Simulation summary

Calculations on an O atom (bonded to 2 In and 1 Ga; to 2 In and 2 Ga without the defect; 3.34 Å from the defect) at an O vacancy (charge +2; the missing O was bonded to 3 In; nearest metals In at 2.0 Å, In at 2.3 Å, In at 2.4 Å, Ga at 3.1 Å and Ga at 3.4 Å) in amorphous In-Ga-Zn oxide (In:Ga:Zn = 3:2:1) with LAK on r2SCAN geometries (remark: such values missed their lab check; a learned potential made the glass) yield a NQCC C_Q for ¹⁷O of 3.35 MHz.

With r2SCAN+rVV10 on r2SCAN geometries, we obtain for cleavage through a sheet of interstitial H in the (100) plane of Mo (molybdenum) [Im3̄m, #229] (2.52 H per nm² or 1 per 4 primitive cells of the plane, neutral cell, cut between atomic planes 1.58 Å apart) (remark: not checked against measurements; r2SCAN probably overstates the clean faces' magnetism) a change in rigid work of separation per H atom relative to the pure crystal of -1.67 eV, an ideal cleavage strength (rigid separation, estimated at the opening where the r2SCAN stress peaks) of 41.7 GPa and a relative change in peak traction compared with the pure crystal, estimated at the r2SCAN peak opening of -6.6 %.

With r²SCAN, we obtain for B at the coincidence-type interphase boundary between (111)-oriented Cu and (0001)-oriented, Ta-terminated trigonal Ta₂N (substituting on the most compressed Cu site, one solute atom per 0.72 nm², matched at 13:9 surface cells, rotated by 13.9°, Ta2N strained by -1.2% and -1.2%) (remark: not checked against measurements; an idealized interface, with no sites tried inside the Ta2N) a segregation energy relative to an interstitial site in bulk Cu (negative = favorable segregation) of -1.56 eV.

Calculations on intact adsorbed O2 on clean (110) surface of InP (coverage 0.68 per nm²) with r2SCAN on r2SCAN+rVV10 geometries (remark: a bond of the surface opens) yield an adsorbate-induced vacuum level shift relative to the adsorbate-free surface of 0.09 eV.

With ωB97M-V/SMD//B3LYP-D4, we obtain for HF-induced Si–Si bond scission in the silicon model cluster Si(SiH₃)(OH)₂–SiH₃ in the aqueous phase (no further explicit waters, etchant at 1 mol/L, direct path with no adduct) (remark: this method missed its lab check) a Gibbs free energy barrier at 25 °C (largest rise from the reactants or any preceding minimum) of 152.6 kJ/mol, a base-10 logarithm of the per-bond Eyring rate in s⁻¹ at 25 °C and an etchant concentration of 1 mol L⁻¹ of -13.9 and a log10 k_Eyring (second order, per bond, k in L mol⁻¹ s⁻¹, dilute limit, 25 °C) of -13.9.

With rev-vdW-DF2//r2SCAN+rVV10, we obtain for the reaction GeH3SiH3(g) + H* → SiH3* + GeH4(g) (exchange with a surface group; the two bonds swap partners) at a surface Ge atom on hydrogen-terminated Ge(111) surface (1.25 nm² cell) (remark: not checked against measurements) a reactant adsorption energy (negative if bound) of -0.21 eV, an energy of the separated products relative to the separated reactants of -0.28 eV, an E(adsorbed products) − E(separated reactants), before desorption of -0.44 eV and a desorption energy of the gas-phase product of 0.16 eV.

Calculations on Mo at the Ti position in rutile titanium dioxide (net spin 0 μB at charge +2 and 1 μB at charge +1) with HSE (remark: depends on the cell's size) yield a generalized coordinate change ΔQ, charge states +2/+1 of 2.87 amu^½ Å and a maximum ionic displacement between the +2 and +1 charge states of 0.15 Å.

With optB86b-vdW on r2SCAN geometries, we obtain for vacancy-assisted Re migration in WC (tungsten carbide) [P6̄m2, #187] (on W's site, paired with a vacancy of W, rich limits set by the pure elements or spontaneous vacancies, ignoring other compounds) (remark: the same calculation in r2SCAN missed its lab check; diffusion in real samples may be far faster) a Q with thermal equilibrium vacancies (W-rich limit) of 10.52 eV and a Q with thermal equilibrium vacancies (C-rich limit) of 10.03 eV.

With r2SCAN ΔSCF on r2SCAN+rVV10 geometries, we obtain for a C atom (bonded to H and 2 C; one of 4 alike) of intact adsorbed MgCp2 on clean (110) surface of RuAl (coverage 1.00 per nm²) (remark: not checked against measurements; partly dissociated, with a bond stretched by over 18%; at best metastable, as a reacted form is lower) an initial-state part of the C 1s shift (relative to C bonded to H, 2 C and Mg in gaseous MgCp2, after adding the adsorbate-free surface's work function) of 1.24 eV.

With r²SCAN, we obtain for an O atom (bonded to 1 Ga and 3 Zn; 2.88 Å from the defect) at an O vacancy with one H 2.3 Å away (charge +1; as H on metal; the missing O was bonded to 1 In, 1 Ga and 2 Zn; the metals nearest to the vacant site are Ga at 2.0 Å, Zn at 2.2 Å, Zn at 2.4 Å, In at 3.0 Å and Ga at 3.1 Å) in InGaZnO₄ with an amorphous structure (remark: not checked against measurements; a learned potential made the glass; without the cell's charged background, about 0.2 eV higher per unit of positive charge; with the core hole its sign may differ) an initial-state O 1s core-level binding energy shift relative to the O average in the defect-free film of 0.98 eV and a ΔE_B(O 1s, initial state) with respect to the same site in the defect-free cell of 0.21 eV.

Calculations on P63mc GaN containing 1.2×10²¹ cm⁻³ of Al_Ga substitutional defects (2.78% of Ga sites) (periodic array of neutral dopants, at the undoped r2SCAN lattice, no spin-orbit coupling) with HSE06 on r2SCAN geometries (remark: this method missed its lab check) yield a theoretical change in the gap between the host-like VBM and CBM on doping of 0.042 eV.

With r2SCAN+rVV10, we obtain for 6-layer WSe₂ stacked as AbA BcB CaC AbA CaC BcB (anion sites upper case, cation sites lower case) (sites lettered from the bottom, anions in capitals) (remark: not checked against measurements) a zone-center VBM energy with the top-side vacuum level set to zero of -4.993 eV, a layer-projected weight of the valence band maximum (VBM) on layer 1 from the bottom of 1 %, a layer-projected weight of the valence band maximum (VBM) on layer 2 from the bottom of 7 %, a layer-projected weight of the valence band maximum (VBM) on layer 3 from the bottom of 26 %, a layer-projected weight of the valence band maximum (VBM) on layer 4 from the bottom of 41 % and a layer-projected weight of the valence band maximum (VBM) on layer 5 from the bottom of 22 %.

Calculations on TiO₂:V (anatase, 4 V in place of Ti plus 1 vacant Ti site per 16 f.u.) (lowest arrangement found, stress-free, space group C2) with r2SCAN+rVV10 (remark: not checked against measurements) yield a shortest lattice parameter of 3.768 Å, a median of the lattice constants a, b and c of 3.768 Å, a lattice constant along the longest crystallographic axis of 9.365 Å, a formula-unit volume of 33.24 Å³ and a largest atomic shift from an ideal position of 0.38 Å.

Calculations on Pt at an interstitial site in ordered In₀.₁₂₅Al₀.₈₇₅N [Cm, #8] (an ordered alloy) with r²SCAN yield a Bader charge of the Pt atom in charge state +4 of 0.74 e, a Bader charge of the Pt atom in charge state +2 of -0.14 e, a Bader charge of the Pt atom in charge state +1 of -0.52 e and a Bader charge of the Pt atom in charge state 0 of -0.79 e.

Calculations on the band of the O-H stretch of OH bonded to Zr (the highest in wavenumber of 3 such; one mode per cell) at the reacting site before the step Zr-O-H* + Hf(NMe2)4 → Zr-O-Hf(NMe2)3* + HNMe2 (earlier: ZrCl4 binds at O-H and loses Cl as HCl, then H2O replaces the grafted group's Cl with OH, releasing HCl (three times)) on hydroxylated α-cristobalite SiO₂(101) (single silanols, 4.9 OH/nm²) (1.6 nm² cell) with GGA-PBEsol (remark: such values missed their lab check in r2SCAN+rVV10) yield a vibrational frequency in the harmonic approximation of 3819 cm-1.

With r2SCAN with semicore states, we obtain for an O atom (bonded to 4 Zn at 1.92 to 2.07 Å) in amorphous Ga-Zn oxide (Ga:Zn = 1:5) (defect-free, quenched sample 3) (remark: such values missed their lab check; a learned potential made the glass) a NQCC C_Q for ¹⁷O of 3.46 MHz.